Computed values

Ir1 Mn3 Rh1 Te8 (space group Cm) (at 4 GPa) was studied in HSE06 (remark: doubtful: it relaxed to a cell whose proportions differ from the given one's by over 8%), where its magnetic moment equals 0.87 μB per atom.
Co1 Fe1 Mn1 Pt1 (space group Imm2) (-3.6% uniaxial strain along [100], other dimensions held) was studied in r2SCAN, where its magnetic moment equals 0.00 μB per atom.